We ran harmonic transition-state theory on optB88-vdW//rev-vdW-DF2 on the Mo(111)-mediated dissociation MoO(N(CH3)2)_ad → Mo(N(CH3)2)_ad + O_ad (remark: the same calculation in rev-vdW-DF2 missed its lab check on barriers) and found that its log10 k_fwd (s⁻¹) at 200 °C is 3.5, its log10 k_fwd (s⁻¹) at 300 °C is 5.1, its log10 k_fwd (s⁻¹) at 400 °C is 6.3 and its log10 of the reverse rate constant in s⁻¹ at 300 °C, per site at unit coverages is 7.6.
We ran harmonic transition-state theory on rev-vdW-DF2 on the reaction RuF* → Ru* + F* on Ru(0001) precovered with 15.7 Si per nm² (1.02 nm² cell) (remark: this method missed its lab check on clean surfaces' barriers; the barrier may be too high, as the path starts above the reactants' lowest state; the saddle has no imaginary mode on a rigid slab; the layer is metastable; an earlier saddle may be higher) and found that its log10 k_fwd (s⁻¹) at 200 °C is 6.2, its log10 k_fwd (s⁻¹) at 300 °C is 7.2, its log10 k_fwd (s⁻¹) at 400 °C is 8.0 and its log10 of the reverse rate constant in s⁻¹ at 300 °C, per site at unit coverages is 7.4.